- Mn3RuSi [P212121], element: N: DFT-r2SCAN average binding energy per N atom in the voids 1.19 eV, relative volume change on filling with nitrogen 1.8 %, E_hull of the N-filled phase (that phase excluded from the hull) 39 meV per atom, absolute value of the volume change per inserted nitrogen atom 1.3 Å^3
- Mn2FeRhSi [P21], element: N: DFT-r2SCAN average binding energy per N atom in the voids 1.01 eV, relative volume change on filling with nitrogen 2.3 %, E_hull of the N-filled phase (that phase excluded from the hull) 122 meV per atom, absolute value of the volume change per inserted nitrogen atom 3.1 Å^3